First-principles data

formula & space group & case & functional & remark & result \\
\hline
Ba$_2$TiOF$_6$ & Cc, No. 9 & Br substituting for F (site 2 of 6), substitution level 1/24 & GGA-PBEsol & - & lattice parameter along the a axis 11.48 Å; unit-cell parameter b 9.539 Å; unit-cell parameter c 7.219 Å; average distance from the dopant site to its nearest neighbor 2.490 Å; relative change in volume per atom 4.123 % \\
Fe-Co compound Fe$_4$Co & P$\bar{3}$m1, No. 164 & (0001) surface, 19.2 Å thick film & MEAM (force field) & - & surface energy per unit area 2.14 J m-2 \\
Hf$_3$Te$_2$ (hafnium telluride) & I4/mmm, No. 139 & - & HISS & - & calculated E$_g$ 0.00 eV \\
Ta-W-Cr compound Ta$_4$WCr & P4/mmm, No. 123 & neutral Ta vacancy (next to 1 Cr, 9 Ta and 4 W), 24-site supercell & HSE06 & - & density of states N(E) averaged over approximately E$_F$ ± 0.4 eV 0.752 states/eV per atom; spin polarization near the Fermi level -15.18 %; M$_{tot}$ per cell 3.708 μ_B; max. atomic spin moment m$_s$ 2.709 μ_B \\
Co-Pt-Cu-Ni compound CoPt$_3$CuNi$_3$ & C2, No. 5 & - & GGA-PBEsol & doubtful: it relaxed to a cell whose proportions differ from the given one's by over 8% & calculated E$_g$ 0.00 eV \\
La-Rh-In compound La$_2$Rh$_2$In & P4/mbm, No. 127 & Y substituting for La, substitution level 1/12 & GGA-PBEsol & - & density of states N(E) averaged over approximately E$_F$ ± 0.4 eV 0.648 states/eV per atom \\
K4CuAgSbBi & Cm & - & PET-OMAD-S (machine-learned potential) & - & G$_H$ 9.68 GPa; VRH-averaged elastic modulus E 24.46 GPa; Γ-point frequency of the computational cell's topmost phonon branch 220.5 cm^-1; alloy formation enthalpy from the Amm2 parent compounds K$_4$Cu$_2$SbBi and K$_4$Ag$_2$SbBi 2.266 meV per atom; polycrystalline Poisson's ratio ν (Hill average) 0.263; longitudinal sound speed in the polycrystalline material 2.696 km s⁻¹ \\
Hf$_4$GeSi & P4/mcc, No. 124 & - & GGA-PBEsol & - & density of states N(E) averaged over approximately E$_F$ ± 0.4 eV 0.458 states/eV per atom \\